Calculated properties

MACE-MPA-0 (machine-learned potential) predicts that tetragonal Au4Cu3Hg [I4/mmm] has a lowest optical-branch frequency at the BZ center (negative for an imaginary mode) of 53.07 cm-1.
PET-OMat-S (machine-learned potential) gives triclinic As4CdGe2Sn [P1] a lowest optical-branch frequency at the BZ center (negative for an imaginary mode) of 24.45 cm-1.
SevenNet-l3i5 (machine-learned potential) gives trigonal Au7Pt2 [P-31m] a lowest optical-branch frequency at the BZ center (negative for an imaginary mode) of 43.45 cm-1.
HSE06 predicts that tetragonal Al2CuIr2MnZr2 [P-4m2] has a lowest optical-branch frequency at the BZ center (negative for an imaginary mode) of 96.07 cm-1.
PET-OMat-S (machine-learned potential) gives trigonal LiMn2P2Yb [P-3m1] (remark: not the ground state) a lowest optical-branch frequency at the BZ center (negative for an imaginary mode) of 137.3 cm-1.
PBEsol predicts that monoclinic Pb3Te4 [C2/m] has a lowest optical-branch frequency at the BZ center (negative for an imaginary mode) of 26.54 cm-1.
r2SCAN+D3(BJ) gives orthorhombic Cl [Cmce] (under an applied pressure of 3 GPa) a lowest optical-branch frequency at the BZ center (negative for an imaginary mode) of 65.34 cm-1.
PET-OMAD-S (machine-learned potential) gives hexagonal Ga3Nb4 [P6/mmm] a lowest optical-branch frequency at the BZ center (negative for an imaginary mode) of 101.5 cm-1.
rVV10 gives C4H4N8O2 [P21/c] (at 4.5 GPa) a lowest optical-branch frequency at the BZ center (negative for an imaginary mode) of 71.55 cm-1.
HSE06 gives trigonal Au3CoSn4 [P-3m1] a lowest optical-branch frequency at the BZ center (negative for an imaginary mode) of 48.15 cm-1.
rVV10 gives monoclinic As2O9S2 [P2_1/c] (under an applied pressure of 1.5 GPa) a lowest optical-branch frequency at the BZ center (negative for an imaginary mode) of 31.22 cm-1.
HISS gives In2BiS [P4/mmm] a lowest optical-branch frequency at the BZ center (negative for an imaginary mode) of -106.0 cm-1.
AM05 gives hexagonal AgCuK2Te2 [P-6m2] a lowest optical-branch frequency at the BZ center (negative for an imaginary mode) of 38.15 cm-1.
MACE-MPA-0 (machine-learned potential) gives tetragonal CoGa4Mn3 [P4/mmm] a lowest optical-branch frequency at the BZ center (negative for an imaginary mode) of 72.63 cm-1.
MACE-MPA-0 (machine-learned potential) gives rhombohedral MoNiTi3V3 [R-3] a lowest optical-branch frequency at the BZ center (negative for an imaginary mode) of 80.97 cm-1.
PBEsol gives trigonal Bi2Cd2Sr [P-3m1] a lowest optical-branch frequency at the BZ center (negative for an imaginary mode) of 32.31 cm-1.
PET-OMat-S (machine-learned potential) gives Lu2TeS [R3m] a lowest optical-branch frequency at the BZ center (negative for an imaginary mode) of 98.75 cm-1.
SevenNet-0 (machine-learned potential) gives cubic FePd7 [Fm-3m] a lowest optical-branch frequency at the BZ center (negative for an imaginary mode) of 23.97 cm-1.
PBEsol predicts that rhombohedral AuS2Sc [R-3m] has a lowest optical-branch frequency at the BZ center (negative for an imaginary mode) of -46.21 cm-1.
r2SCAN+rVV10 predicts that C10H24N2NiO6 [C2] (at 3 GPa) has a lowest optical-branch frequency at the BZ center (negative for an imaginary mode) of -53.47 cm-1.
PET-OMat-S (machine-learned potential) predicts that HfMo4N4 [I4/m] has a lowest optical-branch frequency at the BZ center (negative for an imaginary mode) of -83.35 cm-1.
rVV10 gives triclinic C5H8BrIN2OSe [P-1] a lowest optical-branch frequency at the BZ center (negative for an imaginary mode) of 33.71 cm-1.
HSE06 predicts that a sheet of WMoS3Se has a lowest optical-branch frequency at the BZ center (negative for an imaginary mode) of 130.5 cm-1.
MACE-MPA-0 (machine-learned potential) gives tetragonal FeLiSe2 [I-42d] (remark: not the ground state) a lowest optical-branch frequency at the BZ center (negative for an imaginary mode) of 45.67 cm-1.